Ag₂AlCu in P4/mmm
functional: PET-OMat-S (machine-learned potential)
lowest optical phonon at the zone centre (negative if imaginary): 79.10 cm⁻¹

NaSbTe₂ in C2/c
functional: DFT (LDA)
lowest optical phonon at the zone centre (negative if imaginary): 23.75 cm⁻¹

C₃₂H₁₆O₆ in P2₁/c
functional: HSE06+D3(BJ)
remark: doubtful: the cell isn't fully relaxed
lowest optical phonon at the zone centre (negative if imaginary): 12.24 cm⁻¹

CoCu₃Ni₁₂ in P4/mmm
functional: DFT-PBEsol
lowest optical phonon at the zone centre (negative if imaginary): 85.89 cm⁻¹